| crystal | case | theory | remark | result |
|---|---|---|---|---|
| clean (-111) face of m-HfO2 | reaction MeOH → OMe* + H* (dissociative adsorption), A_cell = 1.31 nm² | r2SCAN+rVV10 | charges from the smooth valence density | Bader charge on the reacting Hf atom in the transition state 2.67 e; Bader charge on the reacting H atom in the transition state 0.64 e |
| hydroxylated α-cristobalite SiO2(101) (single silanols, 4.9 OH/nm²) | O atom (in C6H18N3O3Zr; bonded to 2 O; accepting an H bond from O) of the adsorbed product of the step O-Zr(NMe2)3* + O3 → O-Zr(NMe2)2(NMeCH2-OOOH)* (earlier: Zr(NMe2)4 binds at O-H and loses NMe2 as HNMe2), coverage 0.61 × 10¹⁴ cm⁻² | HSE06 ΔSCF on r2SCAN+rVV10 geometries | its lab check passed, but had no case like this; the product may have lower forms; less sure, as electrons probably drifted into a level that the hole pulls down | E_B(O 1s) (adsorbate-free surface E_vac = 0, calibrated to one experimental line) 540.83 eV; ΔBE(O 1s) vs. the substrate peak 2.88 eV |
| pristine AlN(10-10) | F atom (in C4F3; bonded to C; F-C 1.30 Å) of reacted hexafluorobutadiene (split into 3 × F (on Al) and C4F3 (on Al and N)), coverage 1.08 × 10¹⁴ cm⁻² | r2SCAN on r2SCAN+rVV10 geometries | other products may be lower | F Bader charge (ground state) -0.63 e; Bader charge of F with the core hole (hole charge included) 0.06 e; Bader electrons gained by the adsorbate upon core-hole creation (overestimates the charge transfer) 0.46 |
| the reaction Rh(C2H4)2(Cp)* → Rh(C2H4)(Cp)* + C2H4* on Rh(100) | - | r2SCAN+rVV10//rev-vdW-DF2 | this method puts whole depositions too far uphill; an adsorbate's ring lies on the surface, and has nearly left its metal; a bond is so stretched that an adsorbate may be little more than its pieces; a pose with a barely broken bond is lower | energy of reaction with all species adsorbed separately -1.02 eV |
| argutite (GeO2) | Rh_{Ge} | r2SCAN with HSE06 band edges | less sure for a partly filled d or f shell; the host's gap may be too narrow | transition level ε(1+/0) measured from the VBM 1.16 eV; transition level ε(1+/0) measured down from the CBM 2.59 eV; transition level ε(0/1-) measured from the VBM 2.35 eV; transition level ε(0/1-) measured down from the CBM 1.41 eV |
| aqueous cleavage of the Ge-O bond of Ge(GeH3)3-OH (a cluster model of germanium) by HF2⁻ | 3 additional explicit H₂O, etchant at 1 mol L⁻¹, alternative pathway (associative) rather than the lowest found | PBE0-D3(BJ)/SMD//B3LYP-D4 | this method missed its lab check; rough, as a constrained structure stands in for a saddle | overall free-energy barrier ΔG‡ (25 °C, largest climb from the reactants or any earlier minimum) 56.3 kJ mol⁻¹ |
| CoCp2 adsorbed on bare rutile TiO2(110) | molecularly adsorbed at 0.87 per nm² | r2SCAN+rVV10 | the gap nearly closes, so it's sensitive to the cell and method | shortest non-bonded adsorbate H to surface Ti distance 2.97 Å; largest change in Co-C bond length on adsorption -0.081 Å; largest C-C bond length change, adsorbed minus free molecule 0.018 Å |
| H interstitial near the Ge(001) interface with Al2O3 | 0.0 Å into the amorphous Al2O3 from interface 2, the lower (001) face of Ge against Al2O3, bonded to 1 O at charge +1, bonded to 1 Ge at charge -1, Fermi level at the VBM of Ge, against H2 molecules | HISS | one site in one model; not checked against measurements | ΔH_f (q = +1) -0.93 eV |